First-principles data

| Crystal | Symmetry | Theory | Remark | Magnetic moment [μB per atom] |
|---|---|---|---|---|
| Ti$_3$Sb | P6$_3$/mmc, No. 194 | PBE | - | 0.0 |
| TlMnF4 | C2/c | r²SCAN+U | the magnetic order is undecided | 0.7 |
| BaKAsO$_4$ | Pnma, No. 62 | r²SCAN | - | 0.0 |
| NbLaSiH | P4/nmm, No. 129 | r²SCAN | - | 0.0 |
| Mn$_3$ClF | P3m1, No. 156 | r²SCAN | the magnetic order is undecided | 1.0 |
| S$_5$O$_4$ | I$\bar{4}$, No. 82 | rev-vdW-DF2 | - | 0.0 |
| CsSmO₂ | P6₃/mmc | r²SCAN | 4f moments left out | 0.0 |
| Be$_4$MoTa | P$\bar{3}$m1, No. 164 | r²SCAN | - | 0.0 |
| Hg$_{13}$Mn$_3$S$_4$ | C2/m, No. 12 | r²SCAN+rVV10 | - | 0.0 |
| Hg$_2$Cs$_3$Cl$_7$ | Pmm2, No. 25 | HSE06 | - | 0.0 |
| NiCu$_2$O$_3$ | C2/c, No. 15 | r²SCAN | - | 0.0 |
| RbCrSe$_2$O$_8$ | P$\bar{3}$, No. 147 | r²SCAN | - | 0.0 |
| (NS2F4)(AsF6) | P21 | r²SCAN+D4 | - | 0.0 |
| NdLiSe$_2$ | I4$_1$/amd, No. 141 | r²SCAN+rVV10 | 4f moments left out | 0.0 |
| MnCsSbSe$_3$ | Cmc2$_1$, No. 36 | r²SCAN+rVV10 | - | 0.0 |
| elpasolite BiKCs$_2$F$_6$ | - | r²SCAN | - | 0.0 |